## Nb4GaC2P(11-20) (P-6m2), 4.8 Å thin film
HSE06 results
work function Φ: 3.82 eV

## Hf2RuSi2(100) (P4/mbm), 18.8 Å thin film
TM results
work function Φ: 4.15 eV

## Mo2CoNi(100) (I4/mmm), 3.7 Å thin film
r2SCAN results
work function Φ: 4.35 eV

## V2MoCr(110) (P4/mmm), 4.2 Å thin film
r2SCAN results
work function Φ: 4.63 eV

## Nb4CrSi3, (101) film, about 9 Å thick
PBEsol results
work function Φ: 4.20 eV

## SrY4In5(110) (P4/mmm), 10.6 Å thin film
PBEsol results
work function Φ: 3.45 eV

## Ag4Cu(110) (I4/m), 13.4 Å thin film
PBEsol results
work function Φ: 4.28 eV

## Ta3Mo2Rh(010) (Cmmm), 13.4 Å thin film
PBEsol results
work function Φ: 4.84 eV

## ZrNi2Si(10-10) (P63/mmc), 10.2 Å thin film
LDA results
work function Φ: 3.86 eV

## TaMoS4 (Pmma), two-dimensional structure, 1-layer
vdW-DF-cx results
work function Φ: 6.07 eV

## VCo2Ga(110) (Fm-3m), 8.0 Å thin film
PBEsol results
work function Φ: 4.80 eV

## ordered Hf0.5Zr0.5Ga(001) (I-4m2), 10.1 Å thin film
MGGAC results
work function Φ: 3.12 eV

## Sc5Co(100) (C2/m), 20.3 Å thin film
HSEsol results
work function Φ: 3.19 eV

## MoCo5Pt6(001) (Immm), 17.0 Å thin film
PBEsol results
work function Φ: 5.18 eV

## Ta2W2MoS10, neutral Ta vacancy (site 1 of 2) in a sheet, simulation box of 30 atoms
optPBE-vdW results
work function Φ: 5.96 eV

## TaFeB (P-62m), (10-10) surface, 20.5 Å film
vdW-DF-cx results
work function Φ: 3.58 eV

## SrCo2Sb2(100) (I4/mmm), 8.6 Å thin film
PBEsol results
work function Φ: 4.00 eV

## YAlC(110) (Cmcm), 16.2 Å thin film
vdW-DF-cx results
work function Φ: 3.38 eV

## Pd2GeSi (P4mm), (110) surface, 4.8 Å film
PBEsol results
work function Φ: 4.81 eV

## Ta2RuNiSi2(11-20) (R3m), 10.2 Å thin film
SCAN+rVV10 results
work function Φ: 4.44 eV

## ZrTiCu(100) (P4/nmm), 7.6 Å thin film
HSE06 results
work function Φ: 3.39 eV

## CrAl(010) (Pnma), 4.1 Å thin film
r2SCAN results
remark: doubtful
work function Φ: 4.63 eV

## Ir2In5(001) (C2/c), 11.4 Å thin film
HSE06 results
work function Φ: 4.05 eV

## ordered ScTa0.5Nb0.5Ge(001) (P-4m2), 7.4 Å thin film
PBEsol results
work function Φ: 2.61 eV

## Mg2Sc6N(111) (Fm-3m), 15.7 Å thin film
r2SCAN results
work function Φ: 4.02 eV

## CoCr2Te4 (C2/m), (110) surface, 11.2 Å film
PBEsol results
work function Φ: 4.64 eV

## LaFe2PN(100) (Cmcm), 5.6 Å thin film
PBEsol results
work function Φ: 3.78 eV

## Ru5Co3(11-20) (P3m1), 5.3 Å thin film
PBEsol results
work function Φ: 4.57 eV

## In2PSb (P21/m), (010) surface, 11.0 Å film
PBEsol results
work function Φ: 4.23 eV

## ScZrAl(110) (I4mm), 11.1 Å thin film
LDA results
work function Φ: 3.82 eV

## SrMgAg, (100) thin film, approximately 8 Å thick, indexed in the ordered unit cell, with Pt on the outermost Ag sites
PBEsol results
work function Φ: 3.37 eV

## Sr2MgAu, (110) film, about 8 Å thick (on the ordered crystal's own axes), with Cu for the outermost Au
HSE06 results
work function Φ: 2.55 eV